First-principles data

Calculations on tetragonal WMo5 in No. 123 (-0.8% uniaxial strain along [001]) with PBEsol yield an average lateral strain of 0.212 %.
Calculations on NiAgSi4 in P4/mmm (-3% biaxial strain in the (001) plane) with r2SCAN yield a calculated energy gap of 0.00 eV.
Calculations on trigonal MgCdZn8O10 in No. 156 with PBEsol yield a volume per atom of 12.2 Å3/atom.
Calculations on Hf4Ti2SiGeO16 in P-4m2 with rSCAN (remark: doubtful: it includes the strain energy of another functional's geometry) yield a ΔHf of -3.28 eV atom⁻¹.
Calculations on monoclinic WCr3O12 in No. 6 with rVV10 yield a hole effective mass (harmonic mean over directions) of 2.304 m_e.
With PBE, we obtain for orthorhombic SiPN3 in No. 38 a lowest zone-center optical phonon frequency (negative if imaginary) of 65.73 cm^-1, an average ε∞ of 4.354 and a static refractive index n(0) averaged over directions of 2.087.
Calculations on trigonal Ga2NP in No. 156 with PET-OMAD-S (machine-learned potential) yield a volume per atom of 15.5 Å3/atom.
With PBEsol, we obtain for tetragonal Co9PtNi2 in No. 123 (+4.5% biaxial strain in the (001) plane, other dimensions held) (remark: doubtful) an E_strained − E_unstrained of 62.21 meV per atom.
Calculations on PtFe in Pm-3m with WC (remark: not the ground state) yield a near-Fermi-level density of states (DOS, window half-width ≈ 0.2 eV) of 1.361 states/eV per atom, a mean Fermi speed of 3.230 10⁵ m/s, an electron spin polarization in an energy window around EF of -80.43 %, a second-order elastic constant C11 of 123.3 GPa, a second-order elastic constant C12 of 255.6 GPa and a second-order elastic constant C44 of 94.12 GPa.
Calculations on hexagonal Li3N in No. 191 (+2% biaxial strain in the (0001) plane, other dimensions held) with r2SCAN yield an E_strained − E_unstrained of 4.196 meV per atom and an avg. in-plane stress (+ = tension) of 2.944 GPa.
With PBEsol, we obtain for cubic CuCo5Se8 in No. 216 (on the lattice of CuCo5S8) an average nearest-neighbor distance ⟨dNN⟩ of 2.162 Å and a Se-site bond length averaged over the 4 nearest neighbours of 2.214 Å.
Calculations on dhcp Al with PBEsol yield an a-axis lattice constant of 2.840 Å, a lattice constant c of 9.333 Å, a volumetric mass density of 2.749 g/cm³ and an average nearest-neighbor distance ⟨dNN⟩ of 2.840 Å. In experiments on Al (fcc, Fm-3m), the density is 2690 kg/m³, or 2.69 g/cm³.